Simulation summary

| Crystal | Symmetry | System | Theory | Remark | CBM depth below vacuum [eV] |
|---|---|---|---|---|---|
| BaLa2ZrO6(001) surface | P21/c | 12.0 Å film | PBEsol | - | 1.56 |
| MgPbO2 | P4mm | atomically thin sheet, 4 layers | LDA | - | 2.64 |
| Sn3SSe5 | - | atomically thin sheet | r2SCAN | doubtful | 5.26 |
| beta-LiAsSe2(010) surface | - | 8.1 Å film | PBE0@PBE | - | 4.06 |
| In2GaP3(100) surface | I-4m2 | 6.1 Å film | PBE+D3 | - | 4.58 |
| GeCr2SiTe6 | R3 | sheet, 4 layers | vdW-DF2 | - | 4.64 |
| half-Heusler yttrium platinum bismuthide(110) surface | - | 4.8 Å film | PBE | - | 3.42 |
| bismuth oxyselenide(101) surface | I4/mmm | 3.7 Å film | PBEsol | - | 3.46 |